Relaxed structures from a DFT study of Cu on In's site near the interface of amorphous HfO2 on amorphous In3GaZn2O8

They can include metastable forms and reference structures, such as a clean host or a free molecule. Learned potentials proposed many of the starting structures, and made any amorphous part.

A periodic cell (CuGa10Hf40In29O160Zn20, charge -2), relaxed in HSE06:
260
Lattice="11 0 0 0 11 0 0 0 26.6804" pbc="T T T"
O 4.348 5.813 0.323
In 1.716 9.313 0.273
O 5.077 0.052 0.483
O 3.499 8.351 0.712
Ga 0.783 4.065 0.756
Cu 9.812 1.69 0.897
O 10.451 5.377 0.889
Zn 4.965 1.894 1.116
O 0.435 7.797 1.089
O 7.048 5.334 1.42
Zn 6.922 7.412 1.421
O 7.379 9.72 1.446
O 8.873 7.4 1.59
Zn 7.395 0.687 1.833
In 9.581 9.476 1.773
O 1.962 5.205 1.862
O 0.7 10.227 1.915
In 1.807 1.014 2.013
In 4.928 9.611 1.995
O 0.808 2.827 2.13
In 3.665 6.61 2.096
O 9.267 0.46 2.447
O 6.43 2.332 2.444
Zn 5.889 4.167 2.388
In 8.902 5.239 2.377
Ga 0.75 6.521 2.41
O 3.549 2.182 2.458
O 5.4 7.676 2.759
O 3.1 10.459 2.924
O 9.149 3.307 3.063
Zn 2.913 3.887 3.157
O 2.126 7.414 3.301
O 4.585 5.085 3.417
O 10.5 6.038 3.645
O 5.746 10.789 3.574
In 1.53 9.304 3.708
Zn 4.191 0.894 3.857
Zn 7.689 2.391 3.947
O 10.255 9.141 3.895
In 10.99 3.4 4.066
O 0.67 1.281 4.327
O 7.904 5.699 4.283
In 9.909 0.176 4.455
In 9.211 7.444 4.636
In 5.77 6.604 4.652
O 1.86 4.065 4.751
O 7.253 8.142 4.911
O 8.002 0.706 4.988
In 6.612 9.999 5.283
O 3.438 1.341 5.533
O 7.076 3.12 5.705
O 3.827 6.936 5.696
O 9.859 3.77 5.761
O 1.832 9.339 5.775
Ga 8.122 4.669 5.855
In 2.607 5.285 6.209
In 1.5 1.094 6.264
O 6.293 5.524 6.35
O 4.727 9.73 6.353
O 10.602 0.041 6.528
O 9.889 7.899 6.549
Ga 3.341 8.495 6.527
Zn 5.506 3.622 6.848
Ga 4.244 0.427 6.912
In 7.619 1.445 6.956
Zn 0.263 9.185 6.95
O 7.396 10.383 7.216
O 5.553 1.595 7.414
O 3.826 4.258 7.49
O 8.741 5.311 7.528
O 1.049 5.515 7.525
In 10.588 3.993 7.719
O 2.732 0.302 7.939
O 0.832 2.235 7.944
Ga 9.134 7.045 7.942
O 9.058 2.309 8.113
Zn 6.403 6.043 8.163
O 2.838 8.115 8.273
In 10.293 0.582 8.567
O 6.324 4.082 8.833
O 7.53 7.572 8.76
O 0.468 9.76 8.863
Zn 1.482 6.739 8.985
In 7.013 9.675 9.086
O 10.395 7.019 9.296
Zn 5.408 1.333 9.409
Zn 2.138 1.918 9.353
In 4.3 4.473 9.516
In 2.613 9.793 9.522
O 4.991 10.4 9.602
O 9.027 10.037 9.746
O 7.266 1.248 9.763
In 8.012 3.355 9.754
O 10.04 4.233 9.818
O 5.271 6.421 9.825
O 3.977 2.468 9.905
O 2.668 5.65 10.263
Ga 10.494 8.799 10.253
O 10.419 1.189 10.529
O 1.315 8.022 10.711
O 2.316 0.44 10.755
Ga 9.799 5.905 10.786
In 7.005 7.056 10.97
In 3.786 7.181 11.119
O 1.641 2.956 11.198
O 8.008 5.269 11.175
O 6.627 9.068 11.162
In 8.519 0.574 11.255
O 9.157 7.66 11.336
Ga 5.149 10.129 11.547
In 10.606 3.021 11.591
O 3.558 9.135 11.564
Zn 0.752 0.377 11.848
O 8.512 2.704 11.777
In 3.556 1.919 11.931
O 4.03 4.05 12.147
In 2.03 4.777 12.111
O 10.803 9.679 12.088
O 5.413 0.879 12.245
O 10.876 5.236 12.177
O 5.403 6.739 12.546
In 1.327 8.315 12.779
Zn 8.043 4.213 12.908
O 8.062 10.691 13.032
In 9.125 8.792 13.088
O 10.825 1.506 13.162
O 2.588 6.582 13.181
Ga 4.972 5.092 13.283
O 2.617 1.002 13.569
O 5.208 9.849 13.676
O 6.393 4.095 13.809
O 10.703 7.492 13.866
O 1.227 3.924 13.958
Zn 5.875 8.042 13.975
O 7.735 7.74 14.105
Hf 6.36 0.413 14.217
Zn 3.378 10.366 14.333
O 9.202 4.591 14.416
Hf 10.978 5.58 14.378
O 2.241 8.766 14.643
Zn 9.793 0.723 14.705
Hf 1.193 2.025 14.689
O 4.321 5.3 15.019
O 5.215 1.923 15.103
Hf 3.132 6.996 15.344
O 8.077 0.455 15.39
O 0.497 10.942 15.387
Zn 8.295 6.711 15.575
O 10.445 2.429 15.663
O 4.896 7.972 15.667
Hf 5.824 3.894 15.785
O 1.488 5.909 15.821
O 2.467 2.373 16.228
O 5.867 10.762 16.183
O 10.013 5.948 16.252
O 3.126 10.717 16.285
O 7.488 2.808 16.385
Hf 9.265 3.861 16.438
O 6.956 5.449 16.385
Hf 1.379 9.731 16.678
Hf 4.349 1.207 16.859
O 7.645 7.931 17.06
O 2.487 7.83 17.245
Hf 5.814 8.928 17.2
Hf 7.79 0.918 17.321
O 4.66 3.384 17.343
O 10.803 8.289 17.374
O 0.152 4.11 17.587
Hf 0.661 6.416 17.659
O 9.471 10.688 17.658
Hf 2.032 3.314 17.912
O 9.252 2.083 18.23
O 8.646 4.657 18.207
O 5.955 1.271 18.329
Hf 9.046 8.808 18.338
Hf 7.098 6.021 18.353
O 5.322 7.391 18.432
O 4.503 9.89 18.517
O 7.223 10.019 18.509
O 1.294 10.674 18.459
O 3.369 1.877 18.677
O 2.198 5.183 18.7
O 0.906 2.132 19.107
Hf 10.496 0.567 19.222
O 5.976 4.813 19.304
Hf 10.067 3.675 19.435
Hf 3.637 8.14 19.416
Hf 5.255 2.999 19.474
O 10.698 5.872 19.493
O 8.372 7.186 19.494
O 1.521 7.709 19.729
O 10.028 9.496 19.97
Hf 5.89 10.687 20.028
Hf 2.503 0.683 20.102
O 6.839 2.474 20.528
Hf 1.544 5.77 20.645
O 4.527 1.037 20.718
O 9.845 1.938 20.685
O 8.713 4.487 20.712
O 3.639 6.551 20.661
O 2.719 9.711 20.726
O 5.064 9.021 20.901
O 0.644 0.177 20.983
O 0.493 3.996 21.016
O 4.29 3.694 21.152
Hf 9.318 6.312 21.153
Hf 0.709 9.067 21.177
O 7.335 10.611 21.347
O 2.298 1.929 21.707
O 0.125 6.959 21.863
Hf 7.522 3.488 22.045
Hf 0.308 2.129 22.106
O 8.059 7.565 22.088
Hf 4.396 5.494 22.267
O 6.415 5.194 22.395
O 2.262 5.632 22.538
Hf 3.885 9.139 22.607
Hf 8.218 9.492 22.637
Hf 4.156 2.151 22.669
O 10.232 9.359 22.731
O 1.953 8.555 22.804
O 4.159 0.039 23.089
O 8.874 5.301 23.075
O 6.2 2.342 23.241
O 8.946 2.567 23.269
O 4.766 7.372 23.262
O 0.582 0.68 23.673
O 4.041 4.045 23.655
O 0.453 3.247 23.805
Hf 7.295 6.55 23.82
Hf 1.345 6.859 23.844
O 7.285 8.609 24.219
O 8.634 10.871 24.192
O 3.218 1.82 24.55
Hf 9.757 4.154 24.604
Hf 7.551 1.643 24.668
Hf 10.53 10.202 24.656
O 6.118 0.127 24.828
O 3.735 9.208 24.83
O 10.935 5.892 24.907
O 5.762 5.811 24.99
O 2.813 6.302 25.042
O 0.611 8.475 25.221
Hf 4.135 0.12 25.265
Hf 1.172 1.856 25.284
O 7.99 3.501 25.398
O 8.429 6.244 25.484
Hf 3.819 4.359 25.63
Hf 4.498 7.407 25.601
Hf 7.295 9.87 26.027
O 10.987 0.402 26.123
O 10.637 3.039 26.203
O 9.292 9.125 26.181
O 2.159 3.5 26.299
Zn 6.768 4.669 26.308
O 5.237 3.228 26.442
Hf 10.036 7.109 26.385
O 7.869 0.859 26.53
O 6.07 8.273 26.526
O 2.439 0.359 26.555

A periodic cell (CuGa10Hf40In29O160Zn20, charge +2), relaxed in HSE06:
260
Lattice="11 0 0 0 11 0 0 0 26.6804" pbc="T T T"
O 4.387 5.874 0.34
In 1.612 9.368 0.261
O 5.151 0 0.583
Ga 0.904 4.149 0.682
O 3.367 8.327 0.689
O 8.237 1.563 0.878
O 10.513 5.391 0.932
O 0.311 7.859 1.146
Zn 4.913 1.82 1.178
Cu 9.824 2.568 1.232
O 7.076 5.216 1.397
Zn 6.806 7.226 1.417
O 7.761 9.96 1.437
O 8.761 7.31 1.541
In 9.653 9.246 1.783
O 1.96 5.146 1.925
In 1.752 1.012 1.957
O 0.584 2.782 1.992
In 4.663 9.504 1.952
O 0.503 10.323 1.962
In 3.623 6.57 2.105
Zn 5.774 4.081 2.186
In 8.877 5.285 2.417
Ga 0.709 6.488 2.396
Zn 7.053 0.391 2.482
O 3.427 2.167 2.469
O 6.253 2.256 2.663
O 5.36 7.649 2.745
O 9.165 3.2 2.937
O 2.959 10.451 2.891
Zn 3.011 3.875 3.288
O 2.07 7.421 3.251
O 4.603 5.055 3.372
O 5.576 10.603 3.565
O 10.475 6.021 3.664
In 1.443 9.286 3.727
Zn 4.098 0.854 3.854
O 10.161 9.133 3.906
Zn 7.649 2.476 4.013
In -0.001 3.408 4.121
O 8.012 0.485 4.325
O 7.9 5.606 4.303
O 0.537 1.281 4.353
In 5.74 6.526 4.654
In 9.184 7.382 4.74
In 9.911 0.052 4.773
O 1.862 4.021 4.791
O 7.217 8.066 4.922
In 6.57 9.932 5.284
O 3.427 1.289 5.542
O 9.828 3.76 5.739
O 3.817 6.905 5.664
O 7.147 2.97 5.804
O 1.812 9.29 5.753
Ga 8.083 4.618 5.926
In 1.514 1.148 6.304
In 2.583 5.29 6.272
O 6.275 5.42 6.341
O 4.734 9.694 6.375
Ga 3.332 8.463 6.514
O 10.678 0.001 6.643
O 9.895 7.947 6.582
Zn 5.45 3.58 6.891
Ga 4.207 0.371 6.968
Zn 0.377 9.111 7.087
O 7.486 10.463 7.077
In 7.505 1.499 7.321
O 5.444 1.603 7.457
O 3.8 4.275 7.534
O 8.753 5.322 7.529
O 0.991 5.555 7.504
In 10.586 4.008 7.744
O 2.678 0.253 7.939
O 0.857 2.273 7.954
Ga 9.139 7.056 7.966
O 9.137 2.359 8.146
Zn 6.367 6.03 8.161
O 2.747 8.119 8.227
In 10.335 0.602 8.638
O 7.5 7.583 8.687
O 6.331 4.064 8.813
O 0.466 9.769 8.936
Zn 1.461 6.723 9.025
In 7.021 9.651 9.017
O 10.393 7.042 9.31
Zn 2.11 1.948 9.414
Zn 5.364 1.321 9.508
O 5.043 10.383 9.512
O 7.271 1.286 9.62
In 4.303 4.474 9.574
In 2.594 9.771 9.563
O 8.999 10.07 9.697
In 8.037 3.462 9.792
O 10.061 4.271 9.844
O 5.269 6.416 9.827
O 3.955 2.477 9.923
O 2.651 5.653 10.263
Ga 10.48 8.811 10.296
O 10.403 1.197 10.579
O 1.315 8.019 10.743
O 2.309 0.449 10.763
Ga 9.809 5.936 10.819
In 6.987 7.07 10.989
O 6.656 9.086 11.118
In 8.468 0.594 11.216
O 1.628 2.962 11.217
O 8.008 5.292 11.174
In 3.768 7.168 11.159
O 9.144 7.686 11.336
O 3.589 9.148 11.488
Ga 5.176 10.118 11.522
In 10.594 3.031 11.634
O 8.476 2.709 11.755
Zn 0.757 0.382 11.884
In 3.554 1.925 11.956
O 4.041 4.075 12.117
In 2.026 4.784 12.124
O 10.787 9.688 12.097
O 5.437 0.887 12.157
O 10.87 5.247 12.199
O 5.411 6.759 12.546
In 1.297 8.307 12.81
Zn 8.04 4.218 12.918
O 8.031 10.71 12.992
In 9.106 8.818 13.103
O 10.824 1.523 13.182
O 2.615 6.602 13.167
Ga 4.972 5.108 13.277
O 2.623 0.998 13.573
O 5.203 9.867 13.639
O 6.388 4.105 13.8
O 10.679 7.495 13.878
O 1.236 3.94 13.963
Zn 5.873 8.064 13.984
O 7.728 7.751 14.109
Hf 6.374 0.416 14.199
Zn 3.384 10.36 14.331
O 9.199 4.585 14.418
Hf 10.969 5.584 14.389
Zn 9.813 0.74 14.732
Hf 1.205 2.04 14.691
O 2.236 8.766 14.659
O 4.327 5.309 15.014
O 5.222 1.928 15.079
O 8.088 0.445 15.372
Hf 3.15 6.999 15.353
O 0.518 10.958 15.397
Zn 8.292 6.721 15.578
O 10.469 2.446 15.676
O 4.902 7.991 15.674
Hf 5.831 3.904 15.769
O 1.495 5.922 15.817
O 2.5 2.376 16.218
O 5.882 10.756 16.166
O 10.01 5.951 16.258
O 3.148 10.702 16.291
O 7.487 2.804 16.375
Hf 9.259 3.858 16.433
O 6.964 5.445 16.4
Hf 1.392 9.728 16.662
Hf 4.351 1.21 16.819
O 7.648 7.938 17.07
Hf 5.827 8.935 17.205
Hf 7.792 0.919 17.3
O 4.674 3.418 17.349
O 2.512 7.82 17.272
O 10.823 8.291 17.371
O 0.172 4.13 17.585
Hf 0.669 6.42 17.639
O 9.479 10.683 17.643
Hf 2.047 3.324 17.892
O 9.272 2.088 18.198
O 8.66 4.656 18.215
O 5.934 1.263 18.289
Hf 9.063 8.808 18.323
Hf 7.097 6.013 18.364
O 5.329 7.373 18.433
O 4.52 9.882 18.548
O 7.24 10.035 18.53
O 1.319 10.668 18.465
O 3.379 1.891 18.666
O 2.216 5.181 18.714
O 0.919 2.14 19.096
Hf 10.509 0.566 19.186
Hf 5.234 2.981 19.413
Hf 10.098 3.676 19.397
O 6.046 4.778 19.392
Hf 3.653 8.133 19.393
O 10.725 5.885 19.504
O 8.38 7.186 19.492
O 1.543 7.717 19.757
O 10.051 9.48 19.97
Hf 5.922 10.713 20.029
Hf 2.51 0.667 20.061
O 6.848 2.363 20.422
O 9.846 1.936 20.643
Hf 1.565 5.768 20.63
O 4.518 1.032 20.719
O 8.762 4.513 20.705
O 3.657 6.55 20.677
O 2.747 9.716 20.756
O 5.109 9.034 20.923
O 0.652 0.186 20.971
O 0.508 3.986 21.022
Hf 9.353 6.346 21.117
O 4.335 3.672 21.165
Hf 0.736 9.073 21.165
O 7.331 10.647 21.422
O 2.309 1.909 21.709
Hf 7.475 3.496 21.839
O 0.157 6.961 21.89
Hf 0.307 2.13 22.04
O 8.037 7.567 22.085
Hf 4.399 5.465 22.242
O 6.429 5.191 22.387
O 2.288 5.591 22.548
Hf 4.129 2.121 22.637
Hf 3.936 9.148 22.589
Hf 8.206 9.469 22.639
O 10.221 9.345 22.73
O 1.986 8.564 22.838
O 4.318 0.031 23.15
O 6.22 2.323 23.133
O 8.934 2.612 23.098
O 8.917 5.364 23.067
O 4.779 7.36 23.287
O 0.557 0.672 23.657
O 4.101 4.006 23.689
O 0.422 3.212 23.81
Hf 7.29 6.527 23.766
Hf 1.377 6.85 23.804
O 8.635 10.85 24.228
O 7.236 8.595 24.263
Hf 7.599 1.686 24.383
Hf 9.753 4.171 24.498
O 3.199 1.756 24.552
Hf 10.554 10.163 24.616
O 10.973 5.853 24.91
O 3.805 9.235 24.86
O 6.232 0.268 25.047
O 5.785 5.807 25.017
O 2.853 6.3 25.055
Hf 1.175 1.826 25.243
O 0.614 8.429 25.234
Hf 4.19 0.128 25.295
O 8.015 3.402 25.339
O 8.431 6.143 25.476
Hf 3.879 4.398 25.637
Hf 4.507 7.419 25.571
Hf 7.327 9.791 26.047
O 0.07 0.328 26.124
O 9.282 9.03 26.099
O 10.634 3.041 26.219
O 2.197 3.508 26.245
Zn 6.86 4.653 26.242
Hf 10.027 7.052 26.315
O 8.232 0.922 26.441
O 2.503 0.348 26.625
O 5.224 3.308 26.675
O 6.049 8.351 26.668
